According to r2SCAN, Mg3WN4 in Pmn21 has a theoretical density of 5.07 g/cm^3, an energy above the convex hull of competing phases of -149 meV/atom and a cohesive energy E<sub>c</sub> of 5.11 eV/atom. According to rev-vdW-DF2, ScIn2S4 in R-3m has a theoretical density of 3.95 g/cm^3, an energy above the convex hull of competing phases of 111 meV/atom and a DOS at E<sub>F</sub> of 0.51 per eV per atom. At the r2SCAN level, K<sub>2</sub>CuTaO<sub>4</sub> in P4/mmm shows a theoretical density of 5.32 g/cm^3, an energy above the convex hull of competing phases of 6 meV/atom and a cohesive energy E<sub>c</sub> of 5.35 eV/atom. At the r2SCAN level, CaCe2B2N4 in Immm shows a theoretical density of 5.74 g/cm^3, an energy above the convex hull of competing phases of 15 meV/atom and a cohesive energy E<sub>c</sub> of 6.09 eV/atom. At the r2SCANh level, Ca<sub>8</sub>Ge<sub>7</sub>MoO<sub>24</sub> in P-1 shows a theoretical density of 5.18 g/cm^3 and an energy above the convex hull of competing phases of 75 meV/atom. According to r2SCAN+rVV10, Mg<sub>4</sub>NiRh in P6<sub>2</sub>22 has a theoretical density of 4.14 g/cm^3, an energy above the convex hull of competing phases of 28 meV/atom, a cohesive energy E<sub>c</sub> of 3.23 eV/atom and a DOS at E<sub>F</sub> of 0.48 per eV per atom. At the r2SCAN+rVV10 level, Ge2TeS in R3m shows a theoretical density of 5.33 g/cm^3, an energy above the convex hull of competing phases of 100 meV/atom and a cohesive energy E<sub>c</sub> of 3.51 eV/atom. According to r2SCAN, Sc4NiTe in P21/m has a theoretical density of 4.82 g/cm^3, an energy above the convex hull of competing phases of 22 meV/atom, a cohesive energy E<sub>c</sub> of 4.46 eV/atom and a DOS at E<sub>F</sub> of 0.56 per eV per atom. According to r2SCAN, Hf<sub>8</sub>BN<sub>7</sub> in Fm-3m has a theoretical density of 13.43 g/cm^3, a cohesive energy E<sub>c</sub> of 7.44 eV/atom and a DOS at E<sub>F</sub> of 0.279 per eV per atom. According to r2SCAN, Y3TaPt12 in P4/mmm has a theoretical density of 17.24 g/cm^3, an energy above the convex hull of competing phases of 2 meV/atom, a cohesive energy E<sub>c</sub> of 6.51 eV/atom and a DOS at E<sub>F</sub> of 0.43 per eV per atom. At the r2SCAN+U level, Mg<sub>7</sub>Ge(CO<sub>3</sub>)<sub>8</sub> in R-3 (NSP calculation) shows a theoretical density of 3.12 g/cm^3. According to r2SCAN, KInMo<sub>6</sub>S<sub>6</sub> in P-6 has a theoretical density of 5.17 g/cm^3, an energy above the convex hull of competing phases of 14 meV/atom, a cohesive energy E<sub>c</sub> of 4.69 eV/atom and a DOS at E<sub>F</sub> of 0.01 per eV per atom. According to r2SCAN+rVV10, rhombohedral Bi<sub>2</sub>Te<sub>3</sub> in R-3m (NSP calculation) has a theoretical density of 7.56 g/cm^3 and a cohesive energy E<sub>c</sub> of 2.77 eV/atom. Experiment gives Bi2Te3 (R-3m) a density of 7.7 g/cm³ (300 K) and a cohesive energy of 2.34 eV per atom (heats of formation). At the r2SCAN level, MgAg2SiTe4 in I-4 shows a theoretical density of 5.17 g/cm^3, an energy above the convex hull of competing phases of 6 meV/atom and a cohesive energy E<sub>c</sub> of 2.99 eV/atom. According to r2SCAN, Zr<sub>4</sub>SiTe<sub>2</sub> in Pnma has a theoretical density of 6.95 g/cm^3, an energy above the convex hull of competing phases of 137 meV/atom, a cohesive energy E<sub>c</sub> of 5.39 eV/atom and a DOS at E<sub>F</sub> of 0.45 per eV per atom. At the r2SCAN level, Mg2PdAg in P4/mmm shows a theoretical density of 6.46 g/cm^3, an energy above the convex hull of competing phases of 0 meV/atom, a cohesive energy E<sub>c</sub> of 3.06 eV/atom and a DOS at E<sub>F</sub> of 0.32 per eV per atom.